Simulation summary

PBEsol run on Pt (platinum) (Fm3̄m, cubic), freestanding (111) thin film (t = 1.13 nm), thickness: 5 atomic layers, top-side adsorbate: ordered H at 7.5 atoms/nm², temperature: 300 K, transport direction: [12̄1] (remark: not checked against measurements) finished: ballistic conductance per unit width at E − EF = -0.2 eV = 25.1 G₀/nm, ballistic conductance per unit width at E − EF = -0.1 eV = 26.3 G₀/nm, ballistic conductance per unit width at E − EF = +0.1 eV = 20.2 G₀/nm, ballistic conductance per unit width at E − EF = +0.2 eV = 18.2 G₀/nm
LDA on r²SCAN+rVV10 geometries run on slab model of the monoclinic HfO₂ (001) surface (P21/c, free-standing, 6 cation layers), 2 × 1 lateral supercell, no passivation, Sc_Hf ×2 and V_O ×1 per 53 Å² cell, dopants in the outermost cation plane (remark: the same calculation in r2SCAN+rVV10 missed its lab check) finished: scandium segregation energy relative to the mid-slab position, negative values favorable = -1.036 eV per Sc
r²SCAN+rVV10 run on one Ta atom on a suspended 1H-MoS₂ monolayer having a single upper-face S vacancy, with 2% biaxial tensile strain, as adsorbed, bottom-side approach (remark: this method missed its lab check) finished: signed height from the midplane of the layer, positive above = -1.74 Å
DD-PBE0 on HSE06 geometries run on 4H-silicon carbide, Ti_{Si}-Sc_{Si}, 4H polytype, charge 0, spin 1/2, on the quasi-cubic site of Si and the quasi-cubic site of Si, about C1 symmetry, nucleus: Ti with 4 C at 1.93 to 2.02 Å, part of the defect, 5.13 Å from the atom with the most spin (remark: not checked against measurements) finished: nuclear quadrupole coupling constant CQ of ⁴⁷Ti = -17.5 MHz
transition-state theory on r²SCAN+rVV10 run on bare W(110), reaction Cl* + AlMe2* → AlMe2Cl (ligand's removal by a reducing agent's fragment; following AlMe2Cl → AlMe2* + Cl*; the grafted Al is bonded to four W of the surface), 1.13 nm² cell (remark: not checked against measurements; the products lie above the transition state; the starting surface has a lower form) finished: log10[k(100 °C)/s⁻¹] = 6.2, log10[k(200 °C)/s⁻¹] = 7.5, log10[k(300 °C)/s⁻¹] = 8.3, log10[k(400 °C)/s⁻¹] = 8.9
PBEsol run on Ti-doped t-HfO₂ (P42/nmc, 12.5% Ti on cation sites), film constrained in plane to the (111) net of the polar phase, biaxially strained by -2%, own lowest-energy orientation, alloy modeled by one Hf₂₈Ti₄O₆₄ SQS (remark: not checked against measurements; the tetragonal cell is distorted, and is tetragonal only on average) finished: computed band gap Eg (counting any defect levels) = 3.02 eV
PBE0-D3(BJ)//ωB97X-D3(BJ) run on the gas-phase abstraction Nb(CH3)3Cl2 + O → Nb(CH2)(CH3)2Cl2 + OH (remark: the same calculation in ωB97M-V missed its lab check on activation energies) finished: activation enthalpy at 298 K relative to the separated reactants on the triplet surface = -2.4 kJ/mol
RPBE + harmonic transition-state theory on rescaled r²SCAN geometries and vibrations run on TaN (tantalum nitride) (P6̄2m, hexagonal), diffusion of interstitial P, parallel to [001], the direction of highest diffusivity, in 1 bar PH₃ + 1 bar H₂, treated as a dilute solid solution with no compound phases, at equilibrium P replaces one N and pushes it off its site (remark: not checked against measurements; the small cell strains the interstitial, raising its energy; the small cell strains the saddle, raising its energy; one saddle of the network is mostly a move of host atoms, with an assumed prefactor; a lower path may have been missed) finished: base-10 logarithm of the permeability in atoms per meter per second at 100 °C = -98.6, base-10 logarithm of the permeability in atoms per meter per second at 400 °C = -44.8, base-10 logarithm of the permeability in atoms per meter per second at 800 °C = -19.7
rev-vdW-DF2//r²SCAN+rVV10 run on hydroxylated monoclinic HfO₂(1̄11) with 2.3 singly coordinated (terminal) OH, 2.3 bridging OH and 2.3 H₂O per nm², reaction O-H* + Ti(OiPr)4 → O-Ti(OiPr)3* + iPrOH (first ligand exchange), cell cross-section 1.31 nm² parallel to the surface (remark: r2SCAN+rVV10 missed its lab check on barriers; a higher saddle may lie on the way; includes a rearrangement after desorption) finished: Ea,overall incl. desorption (largest energy increase from any state to a later one) = 0.60 eV
HSE06 on r²SCAN geometries run on amorphous In-Zn-O with In:Zn = 2:1, In atom (bonded to 5 O; 2.68 Å from the defect) at interstitial H (charge +1; as a hydroxyl; nearest metals Zn at 2.3 Å, Zn at 2.4 Å, In at 2.7 Å, Zn at 2.9 Å and In at 2.9 Å) (remark: such values missed their lab check, which had only other elements; a learned potential made the glass) finished: C_Q(¹¹⁵In) = 125 MHz
HSE06 run on amorphous indium scandium oxide (In:Sc = 5:1 in atomic ratio) with interstitial hydrogen, mean of the values at the individual sites (remark: a learned potential made the glass; not checked against measurements; only 4 of 12 sites gave a value; in r2SCAN it would probably ionise first at most sites) finished: ΔE‡ of the lowest-barrier hop from H on metal to hydroxyl, defect charge -1 = 1.02 eV
HSE06 run on zinc blende gallium arsenide (F4̄3m, cubic), Be_{Ga}-As_{Ga}, charge 0, spin 1/2, about Cs symmetry, nucleus: As with 4 As at 2.52 to 2.58 Å, part of the defect, 2.58 Å from the atom with the most spin (remark: the isotropic part lacks core polarization; in a test radical the isotropic part was over 25% off the all-electron value) finished: ⁷⁵As isotropic hyperfine coupling constant a_iso = 2821 MHz, ⁷⁵As anisotropic HFCC (A∥ − A_iso)/2 = 3.75 MHz